* Pd2CuZn in Cmmm, #65: MACE-MPA-0 (machine-learned potential) highest zone-centre vibration of the computed cell 204.8 cm⁻¹